Simulation summary

TaN in Fm-3m, free-standing (100) slab, 2.2 nm thick,, thickness of 10 atomic planes by r2SCAN meta-GGA (remark: not checked against measurements) => excess energy over the bulk crystal (0 K) -0.009 eV/atom, excess energy per nominal surface area (0 K) -0.14 J/m²
Pt<sub>2</sub>Al<sub>3</sub> in P-3m1, freestanding [0001]-oriented nanowire, 1.25 nm in diameter,, Al<sub>24</sub>Pt<sub>16</sub> per period, 40 atoms in total by PBEsol on rescaled r²SCAN geometries (remark: not checked against measurements) => excess energy over the bulk crystal (0 K) 0.550 eV/atom, excess energy per nominal surface area (0 K) 1.73 J/m²
OsSi in Pm-3m, free-standing 1.15 nm diameter [100] nanowire, 24 atoms per repeat, as Os12Si12 by PBEsol on rescaled r²SCAN geometries (remark: not checked against measurements; run without spin, though it may be magnetic) => excess energy over the bulk crystal (0 K) 0.730 eV/atom, excess energy per nominal surface area (0 K) 2.65 J/m²
Ni<sub>2</sub>Al<sub>3</sub> in P-3m1, free-standing (11-20) slab, 1.4 nm thick,, thickness of 7 atomic planes by r2SCAN meta-GGA (remark: not checked against measurements) => excess energy over the bulk crystal (0 K) 0.226 eV/atom, excess energy per nominal surface area (0 K) 1.88 J/m²
Nb<sub>3</sub>Al in Pm-3n, free-standing (110) slab, 0.64 nm thick,, 7 atomic layers thick, Nb surface and Al subsurface layers on each side, 0.92 Å apart before relaxation by r2SCAN meta-GGA (remark: not checked against measurements) => excess energy over the bulk crystal (0 K, surplus atoms referred to Al metal) 0.699 eV/atom, excess energy per nominal surface area (0 K, surplus atoms referred to Al metal) 2.05 J/m²
Pt2Si in I4/mmm, free-standing 0.77 nm diameter [100] nanowire, 12 atoms per repeat, as Pt8Si4 by RPBE on rescaled r²SCAN geometries (remark: not checked against measurements) => excess energy over the bulk crystal (0 K) 0.783 eV/atom, excess energy per nominal surface area (0 K) 1.53 J/m²